First-principles data

Mg2CdZnSe4 in R-3m by PBEsol -> formation energy -0.82 eV/atom
VTaO5 in I4mm by PBE (remark: doubtful: it includes the strain energy of another functional's geometry) -> formation energy -2.43 eV/atom
Hf3CN2 in P21/m by r2SCAN -> formation energy -1.78 eV/atom
1T-titanium ditelluride in P-3m1 by PET-OMAD-S (machine-learned potential) (remark: doubtful: it includes the strain energy of another functional's geometry) -> formation energy -0.72 eV/atom; vs experiment: formation enthalpy -50.9 kcal/mol
HfZr3Si8 in C222 by vdW-DF-cx (remark: doubtful: it includes the strain energy of another functional's geometry) -> formation energy -0.62 eV/atom
Ir2Pt2SiGe3 in Pm by MACE-MPA-0 (machine-learned potential) -> formation energy -0.49 eV/atom
Hf2ZrPb3O9 in Cmmm by LDA (remark: doubtful: it includes the strain energy of another functional's geometry) -> formation energy -2.74 eV/atom
AlB2-type TiB2 in P6/mmm by BLYP -> formation energy -0.96 eV/atom; vs experiment: formation enthalpy -72.7 kcal/mol (298 K, equilibrium N2 pressure)
Zn2MgO3 in P63mc by SevenNet-0+D3(BJ) (machine-learned potential) -> formation energy -1.90 eV/atom
Sb2SC in P63/mmc by PBEsol -> formation energy 0.69 eV/atom
ZnCdNI in R3m by PET-OMat-S (machine-learned potential) -> formation energy 0.19 eV/atom
Sn3SSe2 in I4/mmm by PBE -> formation energy -0.42 eV/atom